DFT results

r2SCAN+rVV10 run on C₈H₇FO₂ (space group P2₁/c, No. 14) finished: field gradient Vzz (F) = 26.9 ×10²¹ V/m², field gradient's asymmetry (F) = 0.22
r²SCAN run on intermetallic CuAg₄ (space group P4/nmm, No. 129) finished: field gradient Vzz (Cu) = 0.21 ×10²¹ V/m², field gradient's asymmetry (Cu) = 0.00, quadrupole coupling size (Cu) = 1.12 MHz, highest NQR line (Cu) = 0.562 MHz
r²SCAN run on intermetallic Sc₁₂Co₆Bi (space group Im-3, No. 204) finished: field gradient Vzz (Sc) = -2.59 ×10²¹ V/m², field gradient's asymmetry (Sc) = 0.20, quadrupole coupling size (Sc) = 13.8 MHz, highest NQR line (Sc) = 2.94 MHz, field gradient Vzz (Co) = 6.54 ×10²¹ V/m², field gradient's asymmetry (Co) = 0.41
r²SCAN run on BaP3NO11 (space group P21/c) finished: field gradient Vzz (Ba) = -6.32 ×10²¹ V/m², field gradient's asymmetry (Ba) = 0.53, quadrupole coupling size (Ba) = 36.1 MHz, highest NQR line (Ba) = 18.9 MHz, field gradient Vzz (N) = 1.29 ×10²¹ V/m², field gradient's asymmetry (N) = 0.34